Simulation summary

Ce2Sm2C2I2Br3 (space group C2/m); r²SCAN+rVV10; absolute local spin moment on Ce with SOC included and the 4f moments of Sm omitted 0.96 μB; total spin moment including spin-orbit coupling, without the Sm 4f contribution 2.19 μB per formula unit